compound  symmetry  theory  remark  result
BeTe  R-3m  hybrid DFT (HSE06)  -  theoretical layer band gap 2.70 eV
Na2ZrBr6  P-31m  r²SCAN+rVV10  -  theoretical layer band gap 3.42 eV; theoretical layer least direct gap 3.45 eV
Pb2PuI6  C2/m  hybrid DFT (HSE06)  -  theoretical layer band gap 0.95 eV
GeAsTe  Pnna  r²SCAN+rVV10  -  theoretical layer band gap 1.66 eV; theoretical layer least direct gap 1.73 eV; theoretical layer band gap with spin-orbit coupling 1.58 eV
HoErGeBr2  P3m1  r²SCAN+rVV10  4f levels left out  theoretical layer band gap 0.34 eV; theoretical layer least direct gap 0.76 eV
GeTeSe  P21/m  hybrid DFT (HSE06)  -  theoretical layer band gap 0.43 eV
C17H11LaO11  P-1  hybrid DFT (HSE06)  -  theoretical layer band gap 3.96 eV
C14H12F2MnO6  P21/c  hybrid DFT (HSE06)  -  theoretical layer band gap 3.90 eV
CmOI  P4/nmm  r²SCAN+rVV10  -  theoretical layer band gap 3.42 eV; theoretical layer least direct gap 3.59 eV; theoretical layer band gap with spin-orbit coupling 3.26 eV
NbNiTe2  Pmna  r²SCAN+rVV10  -  theoretical layer band gap 0.00 eV
GdIrBr6  C2  hybrid DFT (HSE06)  -  theoretical layer band gap 3.51 eV
NpBr2F  R3m  hybrid DFT (HSE06)  -  theoretical layer band gap 3.44 eV